Compound; Space group; Case; Functional; Remark; Result
intermetallic ScZrNi2; Amm2; -; DFT-PBEsol; -; volume 16.0 Å³/atom
alpha-PbO2-type SnO2; Pbcn; +2.4% biaxial strain in the (001) plane; DFT-PBEsol; -; lowest optical phonon at the zone centre (negative if imaginary) 134.6 cm⁻¹
intermetallic RhRuAl2; Fm-3m; -; DFT-HSE06; doubtful: it includes the strain energy of another functional's geometry; formation energy -1.18 eV/atom
lanthanum sulfide (LaS2); C2/m; -; DFT-HSE06; -; calculated band gap 2.75 eV